Computed values

1. NaHg2O2I in #180: r²SCAN (remark: signs depend on the cell's orientation) piezoelectric stress constant (e14) -0.08 C/m2
2. In5P3S3 in Pmm2: r2SCAN+rVV10 and r2SCAN (remark: signs depend on the cell's orientation) piezoelectric stress constant (e15) -0.13 C/m2, piezoelectric stress constant (e24) -0.31 C/m2, piezoelectric stress constant (e31) 0.11 C/m2, piezoelectric stress constant (e32) -0.12 C/m2, piezoelectric stress constant (e33) 0.03 C/m2
3. AgHg2BS4 in #31: r²SCAN (remark: signs depend on the cell's orientation) piezoelectric stress constant (e15) 0.41 C/m2, piezoelectric stress constant (e24) 0.31 C/m2, piezoelectric stress constant (e31) 0.30 C/m2, piezoelectric stress constant (e32) 0.46 C/m2, piezoelectric stress constant (e33) -0.64 C/m2
4. Gd(NO3)(OH)2 in #4: r2SCAN+rVV10 and HSE06 (remark: signs depend on the cell's orientation) piezoelectric stress constant (e34) 0.17 C/m2, piezoelectric stress constant (e36) -0.06 C/m2
5. TlSb4F13 in I-4: r²SCAN (remark: signs depend on the cell's orientation) piezoelectric stress constant (e14) -0.14 C/m2, piezoelectric stress constant (e15) -0.45 C/m2, piezoelectric stress constant (e31) -0.93 C/m2, piezoelectric stress constant (e36) 0.61 C/m2
6. CoMnP2O7 in #1: r2SCAN+U and HSE06 (remark: signs depend on the cell's orientation) piezoelectric stress constant (e21) -0.19 C/m2, piezoelectric stress constant (e22) 0.07 C/m2, piezoelectric stress constant (e23) -0.32 C/m2, piezoelectric stress constant (e24) -0.01 C/m2, piezoelectric stress constant (e25) 0.12 C/m2, piezoelectric stress constant (e26) 0.04 C/m2
7. GaAlSeS in #156: r2SCAN+rVV10 and r2SCAN (remark: signs depend on the cell's orientation) piezoelectric stress constant (e15) -0.01 C/m2, piezoelectric stress constant (e22) 0.04 C/m2, piezoelectric stress constant (e31) 0.05 C/m2, piezoelectric stress constant (e33) -0.13 C/m2
8. ZnCr2VO6 in #1: r2SCAN+U and HSE06 (remark: signs depend on the cell's orientation) piezoelectric stress constant (e11) -0.18 C/m2, piezoelectric stress constant (e12) -0.81 C/m2, piezoelectric stress constant (e13) -0.21 C/m2, piezoelectric stress constant (e14) 0.14 C/m2, piezoelectric stress constant (e15) -0.82 C/m2, piezoelectric stress constant (e16) -0.30 C/m2